PBEsol at r2SCAN's lattice run on zinc blende cadmium telluride, Ag_Cd-H_i pair, charge 0, C3v symmetry, local vibrational mode: the highest of 2, mainly a stretch of Te-H finished: harmonic wavenumber for a supercell of 64 lattice sites with single-k-point sampling = 1629 1/cm
PBEsol ΔSCF on r2SCAN+rVV10 geometries run on adsorbate-free In2O3(111) in the bixbyite structure, surface In atom (bonded to 5 O, and to Cl of the adsorbate; 0.8 Å below the adsorbate-free surface's top heavy atom) beside reacted HfCl4 (split into Cl3Hf (on In and O) and Cl (on In)), θ = 0.56 nm⁻² (remark: its lab check passed, but had no case like this; its calibration, in a metal, may not carry over; other products may be lower) finished: In 3d5/2 binding energy (referenced to the vacuum level of the adsorbate-free surface, calibrated to one measured line) = 449.25 eV
PBE0-D3(BJ)/SMD//B3LYP-D4 with no outer waters and a literature proton hydration energy run on acid dissociation [Hf(C2H4NO2)2(OH)2(H2O)] ⇌ [Hf(C2H4NO2)2(OH)3]⁻ + H⁺ in water, ligand, in any protonation state: glycinate (remark: the same calculation in ωB97M-V/SMD missed its lab check; the method's mean absolute error on like measurements is 4.1 log units) finished: acid dissociation exponent at 25 °C = 7.2
PBEsol on r2SCAN geometries run on Pd2Si (P-62m), Cd on Si's site, the lowest of the inequivalent sites (remark: not checked against measurements) finished: heat of solution of cadmium (references: bulk Cd and bulk Si) = 1.43 eV
DFT (r2SCAN) run on initially bare monoclinic HfO2(-111), after adding 5.3 HF per nm², one impact of a neutral 25 eV Ar atom, incident along the normal, on a line that passes 1.68 Å from H 0.8 Å below the top and 1.51 Å from O 1.7 Å below the top, slab at 0 K, at the moment of the greatest force on the projectile (remark: not checked against measurements; one trajectory, not a mean) finished: E_pot relative to the resting slab plus the isolated projectile = 19.44 eV
r2SCAN+rVV10 run on (110) ZnF2 surface, ligand transfer F* + AlCl(CH3)2 → CH3* + AlFCl(CH3), which hands CH3 to a top Zn atom (originally bonded to 5 F; already with 1 CH3 in place of as many F), 1.65 nm² slab cell (remark: this method missed its lab check on barriers; a higher saddle may lie on the way; a lower path may exist; the barrier may be largely the molecule's release from another site) finished: intrinsic barrier from the adsorbed state = 1.46 eV, TS energy relative to separated reactants = -0.76 eV, reverse barrier from the adsorbed products = 0.55 eV
HSE06 on r2SCAN geometries run on amorphous oxide of In and Zn in the atomic ratio 1:5, O atom (bonded to 2 In and 2 Zn at 1.96 to 2.23 Å), defect-free, melt-quenched sample 5 (remark: such values missed their lab check; a learned potential made the glass) finished: NQCC C_Q for ¹⁷O = 4.45 MHz
PBEsol on HSE06 geometries run on θ-alumina (C2/m, no. 12), F_O-Hf_Al pair, charge -1, spin 1/2, on the O site with 3 Al at a mean 1.83 Å and the Al site with 6 O at a mean 1.93 Å, about C1 symmetry, nucleus: Al with 5 O at 1.85 to 2.03 Å, 2.86 Å from the atom with the most spin finished: e²qQ/h of ²⁷Al = -4.10 MHz, Voronoi spin population of the atom = 0.140 electrons
DFT (r2SCAN) run on amorphous oxide of Ga and Zn in the atomic ratio 2:1, O atom (neighbours Ga at 1.82 Å (which has 4 O), Ga at 1.94 Å (4 O), Ga at 1.95 Å (4 O); 1.69 Å from the defect) at an O vacancy (charge +2; the missing O was bonded to 2 Ga and 1 Zn; nearest metals Ga at 1.9 Å, Ga at 2.1 Å, Zn at 2.5 Å, Ga at 3.4 Å and Ga at 3.5 Å) (remark: not checked against measurements; a learned potential made the glass; without the cell's charged background, about 0.2 eV higher per unit of positive charge; with the core hole its sign may differ) finished: O 1s binding energy shift in the initial-state approximation, relative to the O mean in the pristine film = 1.25 eV, ΔE_B(O 1s, initial state) with respect to the same site in the defect-free cell = 1.43 eV
r2SCAN on HSE06 geometries run on wurtzite GaN (P63mc), Al on Ga's site next to Zn on Ga's site, charge 0, spin 1/2, about C1 symmetry, nucleus: N with 3 Ga at 1.95 Å and 1 Zn at 2.24 Å, with the most spin (remark: in a test radical the isotropic part was over 25% off the all-electron value) finished: ¹⁴N isotropic hyperfine coupling constant = 27.1 MHz, ¹⁴N anisotropic hyperfine constant b (A∥ = a + 2b) = 18.9 MHz
DD-PBE0 on HSE06 geometries run on zinc blende gallium phosphide, Hf_Ga, charge 0, spin 1/2, about D2 symmetry, nucleus: P with 3 Ga at 2.35 to 2.36 Å and 1 Hf at 2.49 Å, 2.49 Å from the atom with the most spin, mean of 4 alike (remark: the isotropic part lacks core polarization) finished: A_iso(³¹P) = -41.2 MHz, ³¹P anisotropic hyperfine coupling constant b (A∥ = a + 2b) = 1.41 MHz
DFT (r2SCAN) run on amorphous oxide of In and Zn in the atomic ratio 1:2, O atom (bonded to 1 In and 2 Zn; 3.73 Å from the defect) at an O vacancy holding one H (charge +1; as H on metal; the missing O was bonded to 5 Zn; nearest metals Zn at 1.9 Å, Zn at 2.0 Å, Zn at 2.1 Å, Zn at 2.4 Å and Zn at 2.5 Å) (remark: not checked against measurements; a learned potential made the glass; without the cell's charged background, about 0.2 eV higher per unit of positive charge; with the core hole its sign may differ) finished: O 1s binding energy shift in the initial-state approximation, relative to the O mean in the pristine film = -0.31 eV, ΔE_B(O 1s, initial state) with respect to the same site in the defect-free cell = 0.21 eV
HSE06 ΔSCF on r2SCAN+rVV10 geometries run on bare InP(110) surface, As atom (bonded to 3 H, and to In of the surface) of intact adsorbed AsH3, θ = 0.68 nm⁻² (remark: its lab check passed, but had no case like this; its calibration, in a metal, may not carry over) finished: As 3d5/2 binding energy (referenced to the vacuum level of the adsorbate-free surface, calibrated to one measured line) = 48.19 eV
RPBE on r2SCAN geometries run on trinickel silicide (Pm-3m, no. 221), Zr_Si, chemical-potential range limited by precipitation of the pure elements or by vacancies forming spontaneously, without other compounds as competing phases (remark: not checked against measurements) finished: dissolution energy of Zr from bulk Zr (Ni-rich) = -1.06 eV, dissolution energy of Zr from bulk Zr (Si-rich) = 0.65 eV
PBEsol on r2SCAN geometries run on niobium nitride (P-6m2, no. 187), Be_N, chemical-potential range limited by precipitation of the pure elements or by vacancies forming spontaneously, without other compounds as competing phases (remark: not checked against measurements) finished: dissolution energy of Be from bulk Be (Nb-rich) = 3.28 eV, dissolution energy of Be from bulk Be (N-rich) = 5.94 eV
PBEsol + Landauer transport run on Mn at the Σ3 (112)[1-10] symmetric tilt grain boundary in fcc Ir, substituting for Ir, 1.38 solute atoms per nm² (remark: the same calculation in r2SCAN missed its lab check on pure metals' clean boundaries; what a magnetic solute adds depends strongly on the functional; may not be converged) finished: increase in resistance-area product over the clean boundary = 0.047 fΩ m², specific resistance (resistance × area) = 0.610 fΩ m², average reflection probability R = 55.1 %, ballistic Landauer conductance per unit area = 0.9035 ×10¹⁵ S/m²
HSE06-D3(BJ)//r2SCAN+rVV10 run on otherwise H-terminated Si(110), reaction PH2* + H* → PH* + H2(g) (elimination from an adsorbed fragment; the group's H leaves with the other site's H) at two bonded surface atoms (Ge-PH2 and Ge-H), A_cell = 1.25 nm² (remark: its k-points omit Γ, so the gap may be too wide; the path's product lies well above the lowest) finished: calculated HOMO–LUMO gap of the thin slab after reaction (including surface states, any gaseous by-product removed) = 1.42 eV, highest occupied level of the slab relative to the vacuum level after the reaction and removal of any gaseous product = -5.29 eV, E_LUMO − E_vac of the slab after reaction, with any gaseous byproduct removed = -3.87 eV
RPBE run on Ru diffusion along the coincidence interface of Cu(111) with β-Si3N4(0001), matched at 9:1 surface cells, rotated by 0°, Si3N4 strained by -0.3% and -0.3% (remark: the same calculation in r2SCAN missed its lab check; an idealized interface) finished: sum of migration energy along [-101] and any defect formation energy = 2.17 eV, sum of migration energy along [1-21] and any defect formation energy = 2.17 eV
rev-vdW-DF2 run on CCHCHCC adsorbed on Al/Cu-terminated η2-CuAl(001) (axes b < c < a) finished: net QTAIM charge on the adsorbate = -2.64 e, adsorption-induced work function shift Δφ for a surface area of 1.23 nm² per adsorbate = -0.04 eV, ω_max of the adsorbate (harmonic) = 3084 1/cm
dielectric-dependent r2SCAN hybrid on r2SCAN geometries run on silicon (Fd-3m, no. 227), interstitial Hf at the perfect 60° dislocation, Burgers vector 1/2⟨110⟩, line along ⟨110⟩, glide plane (111), core structure: glide set, with a 5/7 ring and its core atoms paired along the line, one defect per 15.4 Å of line (remark: the same calculation in r2SCAN missed its lab check) finished: defect–dislocation binding energy for q = +1, positive for attraction = 1.40 eV
r2SCAN+rVV10//rev-vdW-DF2 run on NH3* on ScSi(010) (Sc/Si termination, cell with c < a < b) (remark: the same calculation in rev-vdW-DF2 missed its lab check on binding energies) finished: harmonic free energy of adsorption at 10 Pa and 200 °C = -0.04 eV, harmonic free energy of adsorption at 10 Pa and 300 °C = 0.17 eV, harmonic free energy of adsorption at 10 Pa and 400 °C = 0.37 eV
RPBE run on P diffusion along the Σ7 (321)[-111] symmetric tilt grain boundary in fcc Rh (remark: the same calculation in r2SCAN missed its lab check) finished: solute segregation energy from the preferred site in bulk rhodium (negative for binding) = -1.66 eV
HISS run on N_O near the a-SiO2/a-InGaZnO4 interface, 6.5 Å into the amorphous InGaZnO4 from interface 1, at a site bonded to 1 Ga + 1 In + 1 Zn, Fermi level at the VBM of amorphous InGaZnO4, against N2 molecules and O2 molecules (remark: one site in one model; includes a wider rearrangement of the stack; its depth differs with its charge; not checked against measurements) finished: E_form(q = +1) = 2.38 eV
hybrid DFT (HSE06) run on Al7BN8 (Cm), Ir on B's site, an ordered alloy finished: shortest Ir–N separation, defect charge +2 = 1.91 Å, displacement of Ir from the lattice site in charge state +2 = 0.31 Å, shortest Ir–N separation, defect charge +1 = 2.00 Å, displacement of Ir from the lattice site in charge state +1 = 0.33 Å, shortest Ir–N separation, defect charge 0 = 2.08 Å, displacement of Ir from the lattice site in charge state 0 = 0.32 Å